DFT results

ZnInGaO₄ (IGZO) (space group R3m), Sn dopant on an In site, ordered cell, defect charge +1 / DFT-PBEsol / smallest eigenvalue of the on-site force-constant matrix of Sn 15.6 eV/Å² / intermediate principal on-site spring constant k_mid of tin 25.4 eV/Å² / on-site force constant of Sn along the stiffest direction 25.4 eV/Å²
B4 zinc(II) oxide, Sn dopant on a Zn site, charge state +2 / DFT-r2SCAN / smallest eigenvalue of the on-site force-constant matrix of Sn 24.8 eV/Å² / intermediate principal on-site spring constant k_mid of tin 28.9 eV/Å² / on-site force constant of Sn along the stiffest direction 28.9 eV/Å²